DFT results

compound & system & method & theoretical direct band gap [eV] \\
\hline
WSeTe & freestanding sheet, bilayer, 180° twist, Se above a hollow site & PBE+D3(BJ) & 0.969 \\
SnS2 & freestanding sheet, double layer, interlayer rotation 180°, S over a subsurface S site & hybrid DFT (HSE06) & 2.506 \\